First-principles data

Compound & Symmetry & Theory & Highest polar longitudinal frequency [cm-1] \\
\hline
tetragonal NdZnSbO & P4/nmm & r2SCAN & 506 \\
tetragonal Sn₂O(SO₄) & P4̄2₁c & r2SCAN & 1164 \\
HfTa(PO4)3 & R3c & r2SCAN & 1273 \\
Cs2YbCl4 & I4/mmm & r²SCAN and r²SCAN+rVV10 & 278 \\